Calculations on Ti3Ru4Al(100) surface in I4/mmm (10.7 Å film) with SOGGA yield a work function of 4.56 eV.
Calculations on ordered Ba0.5Sr0.5Al in Cmcm with PBEsol yield a lowest optical phonon at the zone centre (negative if imaginary) of 56.01 cm⁻¹.
Calculations on Ru2CoAl2 in I4/mmm with HSE06 yield a density of states within about 0.2 eV of the Fermi level of 0.139 states/eV per atom, a spin polarisation near the Fermi level of 83.53 % and a largest spin moment on one atom of 2.454 μB.
With PBEsol, we obtain for a neutral manganese vacancy (V(Mn)) in NbWCrMn in F-43m (32-atom cell, from the pure elements) a defect formation energy of 2.36 eV.
Calculations on Hf3In4(110) surface in P4/mbm (14.3 Å film) with LDA yield a work function of 4.36 eV.
Calculations on ordered Cs1.5Rb0.5TlCl5 in Pmm2 with PBEsol yield a volume of 35.1 Å³/atom.
Calculations on a zinc-on-magnesium substitution (Zn(Mg)) (4-fold site) in β′-Mg9Si5 (1 in 18) with LDA (remark: doubtful: it includes the strain energy of another functional's geometry) yield a substitution energy of 0.31 eV.
Calculations on Fe4Rh5Zn(110) surface in P4/mmm (8.4 Å film) with r2SCAN yield a mean distance to the nearest neighbour of 2.530 Å, a distance between the film's outermost nuclei of 6.578 Å and a shortest distance between two atoms of 2.470 Å.
With PBEsol, we obtain for the (010) surface of CdHgSe2 in Cm (8.7 Å film) an electron affinity of 4.60 eV.
Calculations on TaMoSiC3 in Cm with r²SCAN+D3(BJ)-ATM yield a volume of 12.3 Å³/atom.
With PBEsol, we obtain for the (001) surface of BaSiSe3 in C2/m (16.0 Å film) an ionization energy of 4.90 eV.
Calculations on BaRh2In(11-20) surface in R-3m (6.9 Å film) with r²SCAN+SOC yield a work function of 3.34 eV.
Calculations on a chlorine-on-sulfur substitution (Cl(S)) in NaCNS in Pnma (1 in 8) with HSE06 yield a computed widest gap near the Fermi level of 2.858 eV, a computed gap between filled and empty levels of 2.540 eV, a net spin moment of the cell of 1 μB and a largest spin moment on one atom of 0.355 μB.
Calculations on a two-dimensional structure of Bi2In3SbTe9 in Cm (1 layer) with HSE06+D3 yield an electron affinity of 4.92 eV.
Calculations on a neutral indium vacancy (V(In)) (site 4 of 7) in ordered In0.875Al0.125P0.875As0.125 in Pm (32-atom cell) with rSCAN (remark: doubtful: the moment doesn't fit the electron count, so bands are partly filled on this k-mesh) yield a net spin moment of the cell of 1.548 μB and a largest spin moment on one atom of 0.267 μB.
With r2SCAN, we obtain for a neutral selenium vacancy (V(Se)) (site 2 of 2) in a sheet of ordered HfS1.5Se0.5 (36-atom cell) a computed widest gap near the Fermi level of 1.716 eV and a computed gap between filled and empty levels of 0.000 eV.